First-principles data

At the r²SCAN level, orthorhombic RhVO4 (space group Cmcm) shows an optical dielectric constant calculated with r2SCAN of 6.80.

According to r²SCAN, BeSiN2 (space group Pmc21) has an optical dielectric constant calculated with r2SCAN of 4.27.